1. clean Si0.75Ge0.25(001)-2×1, band of the bend of SiH bonded to Ge and two Si (2 modes per cell) at the reacting site after the step GeH4(g) → GeH3* + H* (at the two atoms of one dimer (bare Si and bare Si)), 2.4 nm² cell: DFT (PBEsol) (remark: not checked against measurements; the product may have lower forms) IR intensity per cell with the field normal to the surface 0.2 km/mol
2. otherwise clean Si(001)-(2×1) surface, band of the Si-H stretch of SiH bonded to Ge and two Si (one mode per cell) at the reacting site before the step H* + Cl* → HCl(g) (at the two atoms of one dimer (Si-H and Ge-Cl)), 2.4 nm² cell: rev-vdW-DF2 (remark: not checked against measurements) IR intensity per cell with the field normal to the surface 10 km/mol
3. β-Si3N4(0001) surface terminated with 6.0 NH2 and 6.0 NH per nm², band of the Si-N stretch of NH2 bonded to Si (mixed with the motion of the slab's own bonds; one mode per cell) at the reacting site before the step N-H* + SiMe3Cl → N-SiMe2Cl* + CH4, 1.5 nm² cell: r2SCAN+rVV10 (remark: not checked against measurements) IR intensity per cell with the field normal to the surface 23 km/mol
4. α-cristobalite SiO2(101) with 4.9 NH2 per nm², band of the scissor of NH2 bonded to Si (the higher in wavenumber of 2 such; 4 modes per cell), 1.6 nm² cell: rev-vdW-DF2 (remark: not checked against measurements; one of several forms of this termination) IR intensity per cell with the field normal to the surface 98 km/mol
5. hydroxylated α-Al2O3(0001) with a bridging OH density of 15.3 nm⁻², band of the O-H stretch of weakly hydrogen-bonded OH bonded to two Al (the lower in wavenumber of 2 such; one mode per cell) at the reacting site after the step O-H* + MoOCl4 → O-MoOCl3* + HCl, 1.4 nm² cell: r2SCAN+rVV10 (remark: not checked against measurements; the product may have lower forms) IR intensity per cell with the field normal to the surface 78 km/mol
6. pristine Co(0001) slab, band of the rock of CH3 bonded to C (mixed with the C-C stretch of CH3 bonded to C; one mode per cell) at the reacting site after the step EtSH → SEt* + H* (EtSH dissociates at a bond to H), 0.8 nm² cell: r2SCAN+rVV10 (remark: not checked against measurements; the product may have lower forms) IR intensity per cell with the field normal to the surface 6.2 km/mol
7. 4H-SiC(11-20) slab with H atoms on the remaining surface sites, band of the Si-H stretch of SiH bonded to three C (the higher in wavenumber of 2 such; 2 modes per cell) at the reacting site before the step SiH4(g) → SiH3* + H* (at two bonded surface atoms (bare Si and bare C)), 1.1 nm² cell: r2SCAN+rVV10 (remark: not checked against measurements) IR intensity per cell with the field normal to the surface 41 km/mol
8. otherwise H-terminated Ge(110), band of the Si-H stretch of SiH2 bonded to Ge and Si (2 modes per cell) at the reacting site after the step Si2H6(g) → Si2H5* + H* (at two bonded surface atoms (bare Ge and bare Ge)), 1.4 nm² cell: r2SCAN+rVV10 (remark: not checked against measurements; this method's intensities are noisy on Si and Ge, and weak ones by twofold or more; the product may have lower forms) IR intensity per cell with the field normal to the surface 8.0 km/mol
9. Si0.5Ge0.5(100), with OH on each dimer's Si and H on its Ge, on alternate sides of the row, band of the Ge-H stretch of GeH bonded to Ge and two Si (mixed with the Ge-H stretch of GeH bonded to two Ge and Si; 2 modes per cell), 1.2 nm² cell: r2SCAN+rVV10 (remark: not checked against measurements; this method's intensities are noisy on Si and Ge, and weak ones by twofold or more; one random arrangement of the alloy) IR intensity per cell with the field normal to the surface 14 km/mol
10. hydroxylated monoclinic HfO2(-111), with 2.3 terminal OH and 2.3 bridging OH per nm², band of the bend of OH bonded to two Hf (the 3rd highest in wavenumber of 3 such; one mode per cell) at the reacting site after the step OH* + EtSH → SEt* + H2O, 1.3 nm² cell: DFT (PBEsol) (remark: not checked against measurements; the product may have lower forms) IR intensity per cell with the field normal to the surface 4.0 km/mol
11. AlN(0001) covered by 3/4 ML OH + 1/4 ML H2O at Al atop sites, band of the O-H stretch of hydrogen-bonded OH2 bonded to Al (the 2nd highest in wavenumber of 6 such; one mode per cell), 1.0 nm² cell: DFT (PBEsol) (remark: not checked against measurements; the slab has an unscreened polarization field; rough, from few k-points) infrared intensity per cell, sum of the two in-plane polarizations 2300 km/mol
12. hydroxylated monoclinic ZrO2(-111), with 4.5 bridging OH per nm², band of the O-H stretch of OH bonded to two Zr (5 modes per cell) at the reacting site before the step O-H* + HfCl4 → O-HfCl3* + HCl, 1.3 nm² cell: DFT (PBEsol) (remark: not checked against measurements; rough, from few k-points) infrared intensity per cell, sum of the two in-plane polarizations 120 km/mol